Cs3Ag2ZnF9 (P4/mmm); DFT-r2SCAN; worst-axis resistivity scaling figure of merit ρ0 × λ 180 ×10⁻¹⁶ Ω m²
InNbRu₂ (P4/mmm); DFT-r2SCAN; worst-axis resistivity scaling figure of merit ρ0 × λ 82.0 ×10⁻¹⁶ Ω m²
Zn₃Ni₂Zr₂ (C2/m); DFT-r2SCAN; worst-axis resistivity scaling figure of merit ρ0 × λ 25.8 ×10⁻¹⁶ Ω m²
Ti3NbFe8 (R3m); DFT-r2SCAN; worst-axis resistivity scaling figure of merit ρ0 × λ 15.7 ×10⁻¹⁶ Ω m²; charge-current spin polarization Pj 1 %
Pt₂NiFe (I4/mmm); DFT-r2SCAN; worst-axis resistivity scaling figure of merit ρ0 × λ 9.18 ×10⁻¹⁶ Ω m²; charge-current spin polarization Pj 57 %
Zr6PdGe2 (P-62m); DFT-r2SCAN; worst-axis resistivity scaling figure of merit ρ0 × λ 35.5 ×10⁻¹⁶ Ω m²
RhSr₂P (R3m); r2SCAN+rVV10; worst-axis resistivity scaling figure of merit ρ0 × λ 386 ×10⁻¹⁶ Ω m²
CuPtScY (Amm2); DFT-r2SCAN; worst-axis resistivity scaling figure of merit ρ0 × λ 22.7 ×10⁻¹⁶ Ω m²
OsTaTe₄ (Pmn2₁); r2SCAN+rVV10; worst-axis resistivity scaling figure of merit ρ0 × λ 196 ×10⁻¹⁶ Ω m²
PtPd₂CaB (P4/mmm); DFT-r2SCAN; worst-axis resistivity scaling figure of merit ρ0 × λ 13.7 ×10⁻¹⁶ Ω m²
RhFe₃Nb₂ (P6₃/mmc); DFT-r2SCAN; worst-axis resistivity scaling figure of merit ρ0 × λ 23.1 ×10⁻¹⁶ Ω m²
Mo₈P₅ (Pm); DFT-r2SCAN; worst-axis resistivity scaling figure of merit ρ0 × λ 47.4 ×10⁻¹⁶ Ω m²
Pd6PtAg (P4/mmm); DFT-r2SCAN; worst-axis resistivity scaling figure of merit ρ0 × λ 11.9 ×10⁻¹⁶ Ω m²; charge-current spin polarization Pj 14 %
Zn₂CuBa (R3̄m); DFT-r2SCAN; worst-axis resistivity scaling figure of merit ρ0 × λ 25.8 ×10⁻¹⁶ Ω m²
Ga₂Ir₂La₃ (Pbcm); DFT-r2SCAN; worst-axis resistivity scaling figure of merit ρ0 × λ 54.2 ×10⁻¹⁶ Ω m²
Co₅Fe₃ (Fmmm); DFT-r2SCAN; worst-axis resistivity scaling figure of merit ρ0 × λ 7.26 ×10⁻¹⁶ Ω m²; charge-current spin polarization Pj 60 %
Bi₃Ba (Cmcm); r2SCAN+rVV10; worst-axis resistivity scaling figure of merit ρ0 × λ 43.9 ×10⁻¹⁶ Ω m²
NiZnBi₂O₆ (P2₁/c); r2SCAN+U; worst-axis resistivity scaling figure of merit ρ0 × λ 878 ×10⁻¹⁶ Ω m²
InMg₄Ba₅ (P4/mmm); DFT-r2SCAN; worst-axis resistivity scaling figure of merit ρ0 × λ 37.9 ×10⁻¹⁶ Ω m²
Al₂GaNi₆ (P3̄m1); DFT-r2SCAN; worst-axis resistivity scaling figure of merit ρ0 × λ 11.7 ×10⁻¹⁶ Ω m²
CoPd3Al6 (P3m1); DFT-r2SCAN; worst-axis resistivity scaling figure of merit ρ0 × λ 22.8 ×10⁻¹⁶ Ω m²
Mo₃NbB₄ (Amm2); DFT-r2SCAN; worst-axis resistivity scaling figure of merit ρ0 × λ 11.5 ×10⁻¹⁶ Ω m²
Sc3NbAl8 (R3m); DFT-r2SCAN; worst-axis resistivity scaling figure of merit ρ0 × λ 45.8 ×10⁻¹⁶ Ω m²
Ga₅Rh₄Y₂ (Fmmm); DFT-r2SCAN; worst-axis resistivity scaling figure of merit ρ0 × λ 28.3 ×10⁻¹⁶ Ω m²